{"compound": "B2AlP2As(11-20) surface", "space_group": "P3m1", "system": "slab thickness = 7.0 Å", "method": "DFT (PBE)", "ionization potential [eV]": 5.39}
{"compound": "WSiC2(010) surface", "space_group": "Pmn21", "system": "slab thickness = 13.3 Å", "method": "MACE-MPA-0 (machine-learned potential)", "surface energy [J/m2]": 3.09}
{"compound": "AlB2-type Al2Th(11-20) surface", "system": "slab thickness = 8.8 Å", "method": "SevenNet-l3i5 (machine-learned potential)", "surface energy [J/m2]": 1.18}
{"compound": "MnCdTe2(11-20) surface", "space_group": "P-3m1", "system": "slab thickness = 8.5 Å", "method": "PET-OMat-S (machine-learned potential)", "surface energy [J/m2]": 0.06}